Calculated properties

According to HSE, Ca substituting for Na (Ca_Na) in NaMgH₃ [R-3] has a defect's acceptor level by HSE06, above the valence-band top of 4.91 eV.